When Ti3AuIn2 [P4/mmm] (on the lattice of Sc3AuIn2) is calculated with r²SCAN+SOC, the density of states within about 0.2 eV of the Fermi level is 0.791 states/eV per atom, the largest spin moment on one atom is 1.139 μB and the largest orbital moment on one atom, in size is 0.022 μB.
When Ta2Rh3 [I4/mmm] is calculated with LDA+SOC, the density of states within about 0.2 eV of the Fermi level is 0.667 states/eV per atom.